First-principles data

rev-vdW-DF2 predicts that the step Zn(C₂H₅)(ad) + H(ad) → C₂H₆(ad) + Zn(ad) on the Mo (110) facet (remark: this method puts whole depositions too far uphill) has a ΔE of reaction with adsorbates at infinite separation of -0.03 eV.

r²SCAN gives Ge on Ga's site at the coherent twin boundary on (111) in GaSb in F-43m (a rotation twin, charge +1) a Bader charge of Ge at the site nearest the fault plane of 0.02 e, a nearest-neighbor distance of Ge on the site nearest the fault plane of 2.679 angstrom, a QTAIM charge of Ge at a site remote from the fault of 0.02 e and a Ge nearest-neighbour distance far from the fault plane of 2.677 angstrom.

CCSD(T)//PBE0-D3(BJ) gives the gas-phase reaction SiF(CH3)3 → SiF(CH2)(CH3) + CH4 (remark: not checked against measurements) a ΔH_rxn at 298 K of 235.4 kJ mol⁻¹.

PBEsol on r2SCAN geometries gives Cu diffusion via vacancies in CZr in Fm-3m (on Zr's site, paired with a vacancy of Zr) (remark: not checked against measurements; a lower path may be missing; activation energies built on it missed their lab check) a migration barrier in all three dimensions of 4.65 eV and a highest transition-state energy among the impurity hops, referenced to the ground-state impurity–vacancy complex of 2.43 eV.

r²SCAN predicts that a substitutional Mo atom in Ta in Im-3m has a net Bader charge of molybdenum of -0.65 e, a magnetic moment on the Mo atom of 0.0 Bohr magnetons, a defect relaxation volume of -2.8 Å^3 and a minimum Mo-Ta distance of 2.80 angstrom.

r2SCAN+rVV10 predicts that perovskite-type CaTiO₃ co-doped on the Ti sublattice with 1 Mg and 2 Ta per 8 formula units (lowest arrangement found, stress-free, space group P1) (remark: not checked against measurements) has an O weight at the valence band maximum (VBM) of 0.94 and a Ti character of the CBM of 0.93.

DD-PBE0 on HSE06 geometries predicts that Ge on N's site in wurtzite GaN in P63mc (charge +1, spin 1, about C3v symmetry, nucleus: Ga with 4 N at 1.92 to 1.96 Å, 4.98 Å from the atom with the most spin, mean of 6 alike) (remark: the isotropic part lacks core polarization) has an isotropic hf interaction constant a of ⁶⁹Ga of 9.24 MHz and a dipolar hyperfine coupling T(⁶⁹Ga) (A∥ = A_iso + 2T) of 2.16 MHz.

r2SCAN on r2SCAN+rVV10 geometries gives an O atom (bonded to H and C, and to Ti of the surface; donating an H bond to N) of intact adsorbed BuOH on bare TiN (100) substrate (coverage 0.86 per nm²) a ground-state Bader charge of O of -1.25 e.

r2SCAN+rVV10 predicts that P at an interstitial site in AsGeSe in Pnna has a closest phosphorus–arsenic distance, charge state +1 of 2.35 angstrom, a closest phosphorus–selenium distance, charge state 0 of 2.25 angstrom and a closest phosphorus–selenium distance, charge state -1 of 2.23 angstrom.

PBEsol predicts that Hf₀.₅Zr₀.₅O₂:Ga (6.25 cat%) in the monoclinic P21/c phase with compensating V_O on 1.56% of sites (stress-free, one quasi-random Hf15Zr15Ga2O63 cell) (remark: not checked against measurements) has a theoretical band gap Eg (counting any defect levels) of 3.68 eV.

HSE06 on r2SCAN geometries predicts that a Ga atom (bonded to 4 O at 1.81 to 1.90 Å) (the lower in coupling of 2 such) in amorphous InGaZnO₄ with a low mass density of 4.75 g cm⁻³ (defect-free, quenched sample 6) (remark: such values missed their lab check; a learned potential made the glass) has a ⁷¹Ga NMR quadrupolar coupling parameter C_Q of -13.5 MHz.

optB88-vdW//rev-vdW-DF2 predicts that the reaction CH3CH(CH3)CH3* → CH3CH(CH2)CH3* + H* on Al/Co-terminated CoAl(110) (remark: the same calculation in rev-vdW-DF2 missed its lab check) has an energy barrier for the surface reaction from the adsorbed initial state of 0.81 eV and a TS energy vs. gas-phase reactant of 0.27 eV.

transition-state theory on PBE0-D3(BJ) gives the gas-phase reaction BCl2(NiPr2) → BHCl2 + iPrN=CMe2 (remark: not checked against measurements; the saddle lies below the separated products) a log10 of the high-pressure-limit unimolecular rate constant k∞ in s⁻¹ at 200 °C of -8.8, a log10 of the high-pressure-limit unimolecular rate constant k∞ in s⁻¹ at 300 °C of -4.9 and a log10 of the high-pressure-limit unimolecular rate constant k∞ in s⁻¹ at 400 °C of -2.1.

HSE06 on r2SCAN+rVV10 geometries gives ZrO₂:Sc (6.25 cat%) in the monoclinic P21/c phase with compensating V_O on 1.56% of sites (clamped to the polar phase's (001) plane at -2% biaxial strain, in its own lowest orientation, one quasi-random Zr30Sc2O63 cell) (remark: not checked against measurements) a theoretical band gap Eg (counting any defect levels) of 5.07 eV.

LDA on r2SCAN+rVV10 geometries predicts that free-standing rs-AlN(110) (bulk space group Fm-3m, thickness of 9 cation layers) (bare) (remark: not checked against measurements) has a surface energy per unit area (mean of both faces) of 3.60 J/m2, an energy referenced to the bulk hexagonal wurtzite (P63mc) crystal of 760.7 meV per cation, an energy of the crystal that it was cut from relative to the bulk wurtzite (P63mc) phase of 188.1 meV per cation and a size of the vacuum-level shift from one face to the other of 0.01 eV.

transition-state theory on rev-vdW-DF2//r2SCAN+rVV10 gives the reaction O-[C4H12NSi]* + Ru(EtCp)2 → O-Ru(EtCp)* + [C4H12NSi]EtCp (Ru(EtCp)2 = bis(ethylcyclopentadienyl)ruthenium) at a full inhibitor layer of bis(dimethylamino)dimethylsilane (bound by SiMe2(NMe2)2 + H* → SiC4H12N* + C2H7N; 1.8 per nm²) on amorphous Al₂O₃ with 7.2 OH/nm² (1.11 nm² cell, gas at 10 Pa) (remark: not checked against measurements; from a constrained structure, not a true saddle; one patch of a glass that a learned potential made; the slab has a lower form; with estimated vibrations) a log10 of the forward rate constant from the adsorbed state (s⁻¹) at 250 °C of -45.7.

RPBE gives Co on Si's site in CoSi in P213 a μ_Co of the defect atom (local, > 0 if aligned with the cell moment) of 1.71 Bohr magnetons.

r2SCAN on HSE06 geometries predicts that Mg incorporated on the Si sublattice in 4H-CSi (4H polytype, charge 0, spin 1, on the quasi-cubic site of Si, about Cs symmetry, nucleus: Si with 4 C at 1.85 to 1.90 Å, 3.76 Å from the atom with the most spin, mean of 2 alike) (remark: the isotropic part lacks core polarization) has a ²⁹Si a_iso of 12.1 MHz and an axial component b of the ²⁹Si hyperfine tensor (A∥ = a + 2b) of -0.95 MHz.

transition-state theory on r2SCAN+rVV10 predicts that the reaction Si-H* + MoO2Cl2 → Si-Cl* + MoHO2Cl (ligand's swap with surface hydrogen) on Si(100)-(2×1)-H with singly H-terminated dimer atoms (1.18 nm² cell) (remark: not checked against measurements) has a base-10 logarithm of the per-site rate (s⁻¹, per free site) of barrier crossing from the gas at 1 Torr and 100 °C of -7.9, a base-10 logarithm of the per-site rate (s⁻¹, per free site) of barrier crossing from the gas at 1 Torr and 200 °C of -6.1, a base-10 logarithm of the per-site rate (s⁻¹, per free site) of barrier crossing from the gas at 1 Torr and 300 °C of -4.9, a base-10 logarithm of the per-site rate (s⁻¹, per free site) of barrier crossing from the gas at 1 Torr and 400 °C of -4.1, a log10 of the surface reaction rate constant in s⁻¹, starting from the adsorbed state, at 100 °C of -1.2 and a log10 of the surface reaction rate constant in s⁻¹, starting from the adsorbed state, at 200 °C of 1.6.

PBEsol on HSE06 geometries predicts that F incorporated on the O sublattice in ordered Hf₀.₅Zr₀.₅O₂ in Pc (polar orthorhombic phase, Hf and Zr in alternate (001) planes, charge 0, spin 1/2, on the O site with 1 Hf and 2 Zr at a mean 2.11 Å, about C1 symmetry, nucleus: Zr with 6 O at 2.11 to 2.39 Å and 1 F at 2.20 Å, with the most spin) (remark: hardly checked against measurements for such a metal; much of the isotropic part may be the PAW potential's error; the isotropic part is numerically unsure by about 3 MHz; the orbital term is left out, and may be large; the isotropic part lacks core polarization) has an isotropic component of the ⁹¹Zr hyperfine tensor of 49.7 MHz.

PBE0-D3(BJ)//ωB97X-D3(BJ) predicts that the gas-phase dissociative electron attachment e⁻ + InMe(NEtMe) → In(NEtMe) + CH3⁻ (remark: not checked against measurements) has a thermodynamic energy threshold E_thr at 0 K of 0.87 eV.

rev-vdW-DF2//r2SCAN+rVV10 gives PhSH adsorbed on α-cristobalite SiO2(101) with 4.9 single silanols per nm² (coverage 0.61 per nm², intact) (remark: the same calculation in r2SCAN+rVV10 missed its lab check) an adsorbate binding energy Eb (more negative = stronger binding) of -0.64 eV.

transition-state theory on PBE0-D3(BJ) predicts that the gas-phase reaction Ga(OEt) → Ga(OH) + C2H4 (remark: not checked against measurements) has a log10 of the high-pressure-limit unimolecular rate constant k∞ in s⁻¹ at 200 °C of -15.8, a log10 of the high-pressure-limit unimolecular rate constant k∞ in s⁻¹ at 300 °C of -10.6 and a log10 of the high-pressure-limit unimolecular rate constant k∞ in s⁻¹ at 400 °C of -6.9.

HSE06 on r2SCAN+rVV10 geometries gives monoclinic (P21/c) HfO2 with Dy on 18.8% of the cation sites and compensating vacancies on 4.69% of the O sites (stress-free, one quasi-random Hf26Dy6O61 cell) (remark: not checked against measurements; 4f levels left out) a theoretical band gap Eg (counting any defect levels) of 5.41 eV.

ωB97M-V//PBE0-D3(BJ) gives the gas-phase reaction AlH2(NHMe) → AlH3 + HN=CH2 (remark: not checked against measurements; the saddle lies below the separated products) a ΔH‡ (298 K), one step of 162.2 kJ mol⁻¹, a ΔG^‡ for one step at 298 K, 1 bar of 164 kJ mol⁻¹, a ΔG^‡ for one step at 500 K, 1 bar of 165 kJ mol⁻¹ and a ΔG^‡ for one step at 700 K, 1 bar of 167 kJ mol⁻¹.

LDA predicts that polar orthorhombic HfO₂ (space group 29) with cation-site Y at 6.25% and compensating O vacancies on 1.56% of the O sublattice ((001) film at +1% biaxial strain, one quasi-random Hf30Y2O63 cell, single domain, axis 1 the long one and 3 along the polarization as counted from fluorite) (remark: not checked against measurements) has a d33,f along the film normal of -4.42 pm/V.

HSE06 ΔSCF on r2SCAN+rVV10 geometries predicts that a C atom (in C6H10; bonded to 2 C, and to Si of the surface) of reacted 3-hexyne (inserted into a surface Si-N bond) on amorphous Si₃N₄ with NH₂ and NH surface densities of 4.3 and 4.3 nm⁻², respectively (coverage 0.86 per nm²) (remark: not checked against measurements; one small patch, and a learned potential made the glass; the surface is metastable, as it has a lower form; other products may be lower) has a core-level C 1s binding-energy shift (relative to C bonded to 2 C in gaseous hexyne) of -2.86 eV.

HISS gives N on O's site in amorphous Ga-Zn oxide (Ga:Zn = 1:5) (at an O site originally bonded to Zn at 1.93 Å, Zn at 1.95 Å, Zn at 1.95 Å, Zn at 2.02 Å, Fermi level at the conduction band minimum, against ½N2 and ½O2) (remark: a learned potential made the glass; not checked against measurements, and a related check on crystals missed; a single hole may be bound too weakly; one site in one model) a defect formation energy, q = 0 of 4.91 eV.

transition-state theory on r2SCAN+rVV10 (no better than guessing on published processes) gives the initial uptake of MoCl5 after the inhibitor bis(dimethylamino)dimethylsilane (100 Pa; a full layer wherever it stays) on pristine Mo(110) against hydroxylated m-ZrO₂(-111) carrying 4.5 μ-OH per nm² (precursor at 10 Pa) (remark: this method missed its lab check on sticking probabilities; first steps on ideal surfaces, not a film's selectivity; this approach missed its lab check on selectivity; uptake on Mo(110) is rough) a log10 uptake rate on Mo(110) minus log10 uptake rate on ZrO₂ at 250 °C of 32.7.

ωB97X-D3(BJ) predicts that gaseous Te(NH2)⁺ (triplet, cation of: amidotellurium) (remark: a ground state's spin is unsure) has a distance between Te and N of 1.920 angstrom.

LC-ωPBE-D3(BJ)/SMD//B3LYP-D4 predicts that the aqueous cleavage of the Si-Si bond of SiH(OSiH3)(SiH3)-SiH3 (a cluster model of silicon's native oxide) by HF (3 further explicit waters, etchant at 1 mol/L, associative path) (remark: this method missed its lab check) has a Gibbs free energy barrier at 25 °C (largest rise from the reactants or any preceding minimum) of 100.1 kJ mol⁻¹ and a decadic logarithm of the Eyring–Polanyi rate per bond in s⁻¹ at 25 °C with etchant at 1 mol dm⁻³ of -4.7.

rev-vdW-DF2 gives solid Ba(diglyme)(C2H12B2N)2 (C2H12B2N has SMILES [BH3-][N+]([BH3-])(C)C) (molecular crystal, space group Pnma, 4 formula units per primitive cell, hypothetical packing copied from the Ca analogue) (remark: this method missed its lab check on differences between like compounds; this functional's sublimation energies depend on the pseudopotentials) a magnitude of the static lattice energy (vibrations neglected) of 151.7 kJ mol⁻¹, a ΔH_subl at 298 K (est., static energy less 2RT) of 146.8 kJ mol⁻¹, a static sublimation energy without molecular relaxation of 163.3 kJ mol⁻¹ and a conformational energy change from the in-crystal to the relaxed gas-phase geometry of -11.6 kJ mol⁻¹.